First-principles data

[r²SCAN] MnCu3Zn12 (P4/mmm) (remark: metallic, and in good metals electrons carry most of the heat): Pugh's ratio B/G = 2.64, longitudinal wave velocity = 4.54 km s⁻¹, shear wave velocity = 2.28 km s⁻¹, vm = 2.56 km s⁻¹, TD = 321 K, κ_min = 0.90 W/mK
[r²SCAN] potassium europium iridium hydride (KEuIrH6) (F-43m): Pugh's ratio B/G = 1.82, longitudinal wave velocity = 3.43 km s⁻¹, shear wave velocity = 1.93 km s⁻¹, vm = 2.15 km s⁻¹, TD = 275 K, κ_min = 0.75 W/mK